Calculated properties

YNi4Ga6 [P-6m2, hexagonal]
functional: DFT (r2SCAN)
remark: metallic, and in good metals electrons carry most of the heat
B/G: 2.67
longitudinal speed of sound: 5.05 km/s
transverse elastic wave velocity vt: 2.52 km/s
average speed of sound: 2.83 km/s
Debye characteristic temperature: 346 K
minimum lattice thermal conductivity: 0.95 W m-1 K-1

ZrMnSi2 [Immm]
functional: DFT (r2SCAN)
remark: metallic, and in good metals electrons carry most of the heat
B/G: 1.20
longitudinal speed of sound: 7.06 km/s
transverse elastic wave velocity vt: 4.43 km/s
average speed of sound: 4.88 km/s
Debye characteristic temperature: 591 K
minimum lattice thermal conductivity: 1.5 W m-1 K-1

CaPd2Au [R-3m, rhombohedral]
functional: DFT (r2SCAN)
remark: metallic, and in good metals electrons carry most of the heat
B/G: 2.87
longitudinal speed of sound: 4.09 km/s
transverse elastic wave velocity vt: 2.00 km/s
average speed of sound: 2.24 km/s
Debye characteristic temperature: 250 K
minimum lattice thermal conductivity: 0.63 W m-1 K-1

La2Co2GeSi [P4mm]
functional: DFT (r2SCAN)
remark: metallic, and in good metals electrons carry most of the heat
B/G: 1.70
longitudinal speed of sound: 3.89 km/s
transverse elastic wave velocity vt: 2.24 km/s
average speed of sound: 2.48 km/s
Debye characteristic temperature: 270 K
minimum lattice thermal conductivity: 0.62 W m-1 K-1

Pd7ZnAs2 [I4/mmm, tetragonal]
functional: DFT (r2SCAN)
remark: metallic, and in good metals electrons carry most of the heat
B/G: 3.42
longitudinal speed of sound: 4.66 km/s
transverse elastic wave velocity vt: 2.14 km/s
average speed of sound: 2.41 km/s
Debye characteristic temperature: 286 K
minimum lattice thermal conductivity: 0.79 W m-1 K-1

Zr2TiGa2 [P4/mbm, tetragonal]
functional: DFT (r2SCAN)
remark: metallic, and in good metals electrons carry most of the heat
B/G: 1.51
longitudinal speed of sound: 5.89 km/s
transverse elastic wave velocity vt: 3.49 km/s
average speed of sound: 3.87 km/s
Debye characteristic temperature: 431 K
minimum lattice thermal conductivity: 1.0 W m-1 K-1

WRh2Pt4 [C2/m]
functional: DFT (r2SCAN)
remark: metallic, and in good metals electrons carry most of the heat
B/G: 2.37
longitudinal speed of sound: 4.89 km/s
transverse elastic wave velocity vt: 2.54 km/s
average speed of sound: 2.84 km/s
Debye characteristic temperature: 344 K
minimum lattice thermal conductivity: 0.92 W m-1 K-1

YGaSi [P3m1, trigonal]
functional: DFT (r2SCAN)
remark: metallic, and in good metals electrons carry most of the heat
B/G: 1.59
longitudinal speed of sound: 5.21 km/s
transverse elastic wave velocity vt: 3.05 km/s
average speed of sound: 3.38 km/s
Debye characteristic temperature: 372 K
minimum lattice thermal conductivity: 0.86 W m-1 K-1

RuIrZnGa [F-43m, cubic]
functional: DFT (r2SCAN)
remark: metallic, and in good metals electrons carry most of the heat
B/G: 2.34
longitudinal speed of sound: 5.24 km/s
transverse elastic wave velocity vt: 2.74 km/s
average speed of sound: 3.06 km/s
Debye characteristic temperature: 383 K
minimum lattice thermal conductivity: 1.1 W m-1 K-1

Ba3LaO4 [C2/m]
functional: DFT (r2SCAN)
remark: metallic, and in good metals electrons carry most of the heat
B/G: 1.94
longitudinal speed of sound: 4.69 km/s
transverse elastic wave velocity vt: 2.59 km/s
average speed of sound: 2.89 km/s
Debye characteristic temperature: 317 K
minimum lattice thermal conductivity: 0.75 W m-1 K-1

Nb2Ru3In [P4/mmm, tetragonal]
functional: DFT (r2SCAN)
remark: metallic, and in good metals electrons carry most of the heat
B/G: 2.82
longitudinal speed of sound: 5.51 km/s
transverse elastic wave velocity vt: 2.71 km/s
average speed of sound: 3.04 km/s
Debye characteristic temperature: 359 K
minimum lattice thermal conductivity: 0.96 W m-1 K-1

Y4N3S [P63/mmc, hexagonal]
functional: DFT (r2SCAN)
remark: metallic, and in good metals electrons carry most of the heat
B/G: 1.43
longitudinal speed of sound: 7.10 km/s
transverse elastic wave velocity vt: 4.27 km/s
average speed of sound: 4.72 km/s
Debye characteristic temperature: 556 K
minimum lattice thermal conductivity: 1.4 W m-1 K-1

CdBeTe2 [Cm, monoclinic]
functional: r2SCAN+rVV10
B/G: 2.14
longitudinal speed of sound: 3.81 km/s
transverse elastic wave velocity vt: 2.05 km/s
average speed of sound: 2.28 km/s
Debye characteristic temperature: 224 K
minimum lattice thermal conductivity: 0.48 W m-1 K-1

NdMg5Ni [Cmcm]
functional: DFT (r2SCAN)
remark: metallic, and in good metals electrons carry most of the heat
B/G: 1.93
longitudinal speed of sound: 4.84 km/s
transverse elastic wave velocity vt: 2.68 km/s
average speed of sound: 2.98 km/s
Debye characteristic temperature: 317 K
minimum lattice thermal conductivity: 0.72 W m-1 K-1

Ca2TiRh4As3 [P-4m2, tetragonal]
functional: DFT (r2SCAN)
remark: metallic, and in good metals electrons carry most of the heat
B/G: 2.83
longitudinal speed of sound: 5.25 km/s
transverse elastic wave velocity vt: 2.57 km/s
average speed of sound: 2.89 km/s
Debye characteristic temperature: 330 K
minimum lattice thermal conductivity: 0.85 W m-1 K-1

La6Ge2Sb3Te [C2/m, monoclinic]
functional: r2SCAN+rVV10
remark: metallic, and in good metals electrons carry most of the heat
B/G: 2.03
longitudinal speed of sound: 3.94 km/s
transverse elastic wave velocity vt: 2.15 km/s
average speed of sound: 2.40 km/s
Debye characteristic temperature: 222 K
minimum lattice thermal conductivity: 0.44 W m-1 K-1

half-Heusler YPdSb
functional: DFT (r2SCAN)
B/G: 2.01
longitudinal speed of sound: 4.63 km/s
transverse elastic wave velocity vt: 2.53 km/s
average speed of sound: 2.83 km/s
Debye characteristic temperature: 293 K
minimum lattice thermal conductivity: 0.65 W m-1 K-1

Ta2W2O11 [R-3m, rhombohedral]
functional: r2SCAN+rVV10
B/G: 2.25
longitudinal speed of sound: 3.80 km/s
transverse elastic wave velocity vt: 2.01 km/s
average speed of sound: 2.24 km/s
Debye characteristic temperature: 269 K
minimum lattice thermal conductivity: 0.71 W m-1 K-1

Ba4Fe2PtO10 [Cmce]
functional: r2SCAN+U
B/G: 2.35
longitudinal speed of sound: 4.86 km/s
transverse elastic wave velocity vt: 2.53 km/s
average speed of sound: 2.83 km/s
Debye characteristic temperature: 345 K
minimum lattice thermal conductivity: 0.92 W m-1 K-1

Mg4Pt5Cu [P4/mmm, tetragonal]
functional: DFT (r2SCAN)
remark: metallic, and in good metals electrons carry most of the heat
B/G: 2.57
longitudinal speed of sound: 4.24 km/s
transverse elastic wave velocity vt: 2.15 km/s
average speed of sound: 2.41 km/s
Debye characteristic temperature: 291 K
minimum lattice thermal conductivity: 0.78 W m-1 K-1

SnGeAs2 [Ima2, orthorhombic]
functional: DFT (r2SCAN)
remark: metallic, and in good metals electrons carry most of the heat
B/G: 2.00
longitudinal speed of sound: 4.16 km/s
transverse elastic wave velocity vt: 2.28 km/s
average speed of sound: 2.54 km/s
Debye characteristic temperature: 267 K
minimum lattice thermal conductivity: 0.60 W m-1 K-1

Ba2SrAs [R3m, rhombohedral]
functional: r2SCAN+rVV10
remark: metallic, and in good metals electrons carry most of the heat
B/G: 2.32
longitudinal speed of sound: 2.46 km/s
transverse elastic wave velocity vt: 1.29 km/s
average speed of sound: 1.44 km/s
Debye characteristic temperature: 114 K
minimum lattice thermal conductivity: 0.20 W m-1 K-1

Cd2ZrF8·6H2O [C2/c]
functional: r2SCAN+rVV10
B/G: 2.88
longitudinal speed of sound: 4.58 km/s
transverse elastic wave velocity vt: 2.23 km/s
average speed of sound: 2.51 km/s
Debye characteristic temperature: 354 K
minimum lattice thermal conductivity: 1.1 W m-1 K-1

AgTeSe2 [P4/mmm, tetragonal]
functional: r2SCAN+rVV10
remark: metallic, and in good metals electrons carry most of the heat
B/G: 3.54
longitudinal speed of sound: 3.78 km/s
transverse elastic wave velocity vt: 1.71 km/s
average speed of sound: 1.93 km/s
Debye characteristic temperature: 201 K
minimum lattice thermal conductivity: 0.49 W m-1 K-1